Computed values

Task: estimate the r²SCAN+rVV10 result for the (130) surface of V₃SiN (Cmcm, no. 63).
Answer: surface energy 1.90 J/m2

Q: What does DFT (r2SCAN) give for Mn₃Pd (P4̄m2, no. 115)?
A: The volume is 14.8 Å³/atom.